DFT results

compound; symmetry; method; result
CaLa₃Ni₁₄; R3m, rhombohedral; r2SCAN + spin-orbit coupling; "MAE density 0.026 MJ/m³; magnetic anisotropy energy (MAE) 0.0042 meV per magnetic atom"
Fe₂Pd₃Cu₃; Immm, orthorhombic; r2SCAN + spin-orbit coupling; "MAE density 0.39 MJ/m³; magnetic anisotropy energy (MAE) 0.13 meV per magnetic atom; magnetic anisotropy field H_K 1.3 T; dimensionless magnetic hardness (κ) 0.95; theoretical (BH)_max 108 kJ/m³"
V₄MoMn₅; P4/mmm, tetragonal; r2SCAN + spin-orbit coupling; "MAE density 0.063 MJ/m³; magnetic anisotropy energy (MAE) 0.0058 meV per magnetic atom; magnetic anisotropy field H_K 0.74 T; dimensionless magnetic hardness (κ) 1.31; theoretical (BH)_max 9 kJ/m³"
CrBe₁₂; I4/mmm, tetragonal; r2SCAN + spin-orbit coupling; "MAE density 0.079 MJ/m³; magnetic anisotropy energy (MAE) 0.053 meV per magnetic atom; magnetic anisotropy field H_K 0.93 T; dimensionless magnetic hardness (κ) 1.48; theoretical (BH)_max 9 kJ/m³"
MnPt₅Ga; P4/mmm, tetragonal; r2SCAN + spin-orbit coupling; "MAE density -5.76 MJ/m³; magnetic anisotropy energy (MAE) -4.0 meV per magnetic atom"
Sc₂MnRu₃; P6₃/mmc, hexagonal; r2SCAN + spin-orbit coupling; "MAE density 0.98 MJ/m³; magnetic anisotropy energy (MAE) 0.59 meV per magnetic atom"
Cr₂Rh₃Pt₃; Pmmm, orthorhombic; r2SCAN + spin-orbit coupling; "MAE density 0.48 MJ/m³; magnetic anisotropy energy (MAE) 0.17 meV per magnetic atom"
Cr₄ZnGeC₂; P6̄m2, hexagonal; r2SCAN + spin-orbit coupling; "MAE density -0.28 MJ/m³; magnetic anisotropy energy (MAE) -0.042 meV per magnetic atom"
TiNi₁₄Ga; P4/mmm, tetragonal; r2SCAN + spin-orbit coupling; "MAE density 0.49 MJ/m³; magnetic anisotropy energy (MAE) 0.045 meV per magnetic atom; magnetic anisotropy field H_K 2.5 T; dimensionless magnetic hardness (κ) 1.58; theoretical (BH)_max 49 kJ/m³"
La₂CoSe; Cmcm, orthorhombic; r2SCAN + spin-orbit coupling; "MAE density 0.22 MJ/m³; magnetic anisotropy energy (MAE) 0.15 meV per magnetic atom"
MnV₂Te₄; C2/m, monoclinic; r2SCAN + spin-orbit coupling; "MAE density 0.86 MJ/m³; magnetic anisotropy energy (MAE) 0.32 meV per magnetic atom; magnetic anisotropy field H_K 3.6 T; dimensionless magnetic hardness (κ) 1.75; theoretical (BH)_max 70 kJ/m³"
Zr₄TiFe₅; P4/mmm, tetragonal; r2SCAN + spin-orbit coupling; "MAE density -0.11 MJ/m³; magnetic anisotropy energy (MAE) -0.022 meV per magnetic atom"
MnIr₂Zn; Fm3̄m, cubic; r2SCAN + spin-orbit coupling; "MAE density 22.5 MJ/m³; magnetic anisotropy energy (MAE) 7.6 meV per magnetic atom"
CoNiGa₂; P4/mmm, tetragonal; r2SCAN + spin-orbit coupling; "MAE density 0.15 MJ/m³; magnetic anisotropy energy (MAE) 0.043 meV per magnetic atom; magnetic anisotropy field H_K 1.3 T; dimensionless magnetic hardness (κ) 1.48; theoretical (BH)_max 17 kJ/m³"
FeGa₂Al₆; P6̄2m, hexagonal; r2SCAN + spin-orbit coupling; "MAE density 0.030 MJ/m³; magnetic anisotropy energy (MAE) 0.026 meV per magnetic atom"
SrFe₆Ge₆; P6/mmm, hexagonal; r2SCAN + spin-orbit coupling; "MAE density -0.58 MJ/m³; magnetic anisotropy energy (MAE) -0.12 meV per magnetic atom"